| compound | symmetry | case | theory | remark | result |
|---|---|---|---|---|---|
| HZO (HfZrO4) | No. 7 | La substituting for Hf, polar orthorhombic phase, Hf and Zr in alternate (001) planes, charge -1, atom: Hf with 7 O at 1.98 to 2.28 Å, 3.8 Å from the defect | PBEsol ΔSCF on r2SCAN geometries | such values missed their lab check, which had only other elements; the frozen core may make Hf's shifts 10 to 20% too large | Hf 4f core-electron binding energy shift (ΔCEBE) relative to the pristine lattice -0.25 eV |
| 4H-silicon carbide | - | Ca substituting for C, 4H polytype, hexagonal (h) C site, charge -1, 1 unpaired electron, Ca relaxed off the site, no free-carrier scattering, averaged over directions | r2SCAN + T-matrix and Boltzmann transport | this method missed its lab check on dopants that give free carriers; the defect's scattering is probably a little low; leaves out scattering by the defect's spin or reorientation; rough, as an atom is too loosely held to be harmonic; its structure depends on the supercell's size | concentration of defects at which the phonon thermal conductivity at room temperature falls by 10% 2.6e+18 per cm³; concentration of defects at which the phonon thermal conductivity at room temperature falls by 50% 3.7e+19 per cm³ |
| gas-phase dissociative ionization e⁻ + nBu → C2H5⁺ + C2H4 + 2 e⁻ | - | parent molecule: butyl radical | PBE0-D3(BJ)//ωB97X-D3(BJ) | not checked against measurements | E_th (thermochemical, 0 K) 9.25 eV |
| gaseous MoCl5(SMe2)⁺ | - | singlet, cation of: pentachloro(dimethyl sulfide)molybdenum | ωB97X-D3(BJ) | a ground state's spin is unsure | shortest Mo–Cl bond length (central atom to ligand) 2.180 Å; longest centre–ligand distance r_max(Mo–Cl) 2.249 Å; molybdenum–sulfur distance 2.628 Å; smallest angle subtended at molybdenum by two bonded chlorine atoms 88 °; largest Cl–Mo–Cl bond angle 164 °; min ∠Cl-Mo-S 81 ° |